Computed values

| crystal | space group | functional | result |
|---|---|---|---|
| NiCu2Al | I-4m2 | LDA | stiffness matrix element C13 176.4 GPa; stiffness matrix element C33 225.5 GPa; stiffness matrix element C44 122.9 GPa; Hill-averaged Poisson ratio 0.341; polycrystalline longitudinal sound velocity 5.934 km/s; transverse acoustic velocity vT in polycrystalline form 2.914 km/s |
| Co2 Fe3 Mn3 Ni4 | P4mm | PBEsol | stiffness matrix element C13 176.3 GPa; stiffness matrix element C33 381.4 GPa; stiffness matrix element C44 171.1 GPa; largest atomic spin magnetic moment 2.505 Bohr magnetons; Hill-averaged Poisson ratio 0.265 |
| ordered Li₃As₀.₅Sb₀.₅ | P6̄m2 | PBEsol | stiffness matrix element C13 2.45 GPa; stiffness matrix element C33 84.87 GPa; stiffness matrix element C44 18.19 GPa; Hill-averaged Poisson ratio 0.180; polycrystalline longitudinal sound velocity 4.946 km/s; transverse acoustic velocity vT in polycrystalline form 3.090 km/s |
| Al1 Cu1 Ti1 | P6̄m2 | PBEsol | stiffness matrix element C13 81.06 GPa; stiffness matrix element C33 191.9 GPa; stiffness matrix element C44 80.70 GPa; Hill-averaged Poisson ratio 0.253; polycrystalline longitudinal sound velocity 6.649 km/s; transverse acoustic velocity vT in polycrystalline form 3.822 km/s |
| Ca1 Rh2 Y1 | P4/mmm | PBEsol | stiffness matrix element C13 64.46 GPa; stiffness matrix element C33 134.4 GPa; stiffness matrix element C44 37.20 GPa; Hill-averaged Poisson ratio 0.320; polycrystalline longitudinal sound velocity 4.446 km/s; transverse acoustic velocity vT in polycrystalline form 2.289 km/s |
| ordered Cd₀.₈Zn₀.₂Se₀.₂Te₀.₈ | I4̄m2 | PBEsol | stiffness matrix element C13 38.35 GPa; stiffness matrix element C33 57.27 GPa; stiffness matrix element C44 21.35 GPa; Hill-averaged Poisson ratio 0.343; polycrystalline longitudinal sound velocity 3.368 km/s; transverse acoustic velocity vT in polycrystalline form 1.646 km/s |
| chalcopyrite MgSnSb₂ | - | PBEsol | stiffness matrix element C13 32.43 GPa; stiffness matrix element C33 52.75 GPa; stiffness matrix element C44 21.87 GPa; Hill-averaged Poisson ratio 0.322; polycrystalline longitudinal sound velocity 3.592 km/s; transverse acoustic velocity vT in polycrystalline form 1.840 km/s |
| Mo1 Nb1 V2 | P4/mmm | PBEsol | stiffness matrix element C13 152.2 GPa; stiffness matrix element C33 303.0 GPa; stiffness matrix element C44 11.65 GPa; Hill-averaged Poisson ratio 0.438; polycrystalline longitudinal sound velocity 5.447 km/s; transverse acoustic velocity vT in polycrystalline form 1.812 km/s |
| Co1 Fe2 Mn1 Ni2 | P4/mmm | PBEsol | stiffness matrix element C13 140.2 GPa; stiffness matrix element C33 293.8 GPa; stiffness matrix element C44 150.0 GPa; largest atomic spin magnetic moment 2.193 Bohr magnetons; Hill-averaged Poisson ratio 0.253; polycrystalline longitudinal sound velocity 6.008 km/s |
| Fe1 Ga4 Rh5 | P4/mmm | PBEsol | stiffness matrix element C13 176.0 GPa; stiffness matrix element C33 300.8 GPa; stiffness matrix element C44 92.98 GPa; largest atomic spin magnetic moment 3.152 Bohr magnetons; Hill-averaged Poisson ratio 0.338; polycrystalline longitudinal sound velocity 5.486 km/s |
| I1 Na2 O6 Sc1 | R3̄ | PBEsol | stiffness matrix element C13 73.99 GPa; stiffness matrix element C33 206.9 GPa; stiffness matrix element C44 54.91 GPa; Hill-averaged Poisson ratio 0.274; polycrystalline longitudinal sound velocity 6.924 km/s; transverse acoustic velocity vT in polycrystalline form 3.863 km/s |
| Rh1 Sr2 Zn1 | R3m | PBEsol | stiffness matrix element C13 9.87 GPa; stiffness matrix element C33 26.71 GPa; stiffness matrix element C44 5.12 GPa; Hill-averaged Poisson ratio 0.326; polycrystalline longitudinal sound velocity 2.956 km/s; transverse acoustic velocity vT in polycrystalline form 1.502 km/s |